Computed values

Within r2SCAN, Fe11Ge5 (P4/mmm, tetragonal) is found to have a compression modulus of 152 GPa.